First-principles data

| Compound | Symmetry | Theory | Seebeck coefficient calculated with AMSET at 900 K and a hole concentration of 10¹⁹ cm⁻³ [μV K⁻¹] | 1/τ_POP (holes, pure crystal, 900 K) [per ps] | Fraction of hole scattering due to polar phonons in the pure crystal at 900 K [%] |
|---|---|---|---|---|---|
| tetragonal Ga2GeTe | I-42d | AMSET without the carriers' screening of phonons (r²SCAN's bands fitted to HSE06's, with spin-orbit coupling) | 402 | 44.7 | 82 |